{"formula": "(001)-oriented monoclinic HfO2 on amorphous SiO2", "case": "Hf atom (bonded to 5 O at 1.97 to 2.29 Å; 1.9 Å from the defect's centre; 1.1 Å into the monoclinic HfO2 from the interface) at an O vacancy (charge +1; spin moment 1 μB; 0.7 Å into the monoclinic HfO2 from the interface) in a stack", "xc": "PBEsol ΔSCF on HSE06 geometries", "remark": "atoms' shifts narrowly missed their lab check; one small model of the interface; the frozen core made Hf's shifts 21% too large in test molecules", "Hf 4f ΔBE, initial-state part (with defect minus without, same atom) [eV]": 0.77, "contribution of final-state screening to the hafnium 4f XPS shift compared with the same atom without the defect [eV]": -0.44}
{"formula": "α-aluminum oxide", "sg": "No. 167", "case": "complex formed by Hf incorporated on the Al sublattice and Hf incorporated on the Al sublattice, charge -2, atom: Hf with 6 O at 2.02 to 2.27 Å, part of the defect", "xc": "r2SCAN ΔSCF", "remark": "such values missed their lab check, which had only other elements; the frozen core may make Hf's shifts 10 to 20% too large", "initial-state Hf 4f binding-energy shift with respect to the Hf_Al defect with charge +1 [eV]": -3.79}